DFT results

When a neutral vacant silicon site in Ge4Si (No. 141) (50 atoms per supercell) is calculated with HSE06, the maximum atom-resolved spin moment is 0.117 μB.